* gas-phase protolysis MoHCp(CO)3 + HCl → MoCpCl(CO)3 + H2: PBE0-D3(BJ)//ωB97X-D3(BJ) (remark: the same calculation in ωB97M-V missed its lab check on activation energies) activation enthalpy ΔH‡ at 298 K for the singlet pathway from isolated reactants 142.4 kJ mol⁻¹
* Rh(hfac)(CO)2 + HI → RhH(hfac)I(CO)2 (gas phase, oxidative addition), hfac: hexafluoroacetylacetonate: ωB97M-V//ωB97X-D3(BJ) (remark: this method missed its lab check on activation energies) activation enthalpy ΔH‡ at 298 K for the singlet pathway from isolated reactants 41.7 kJ mol⁻¹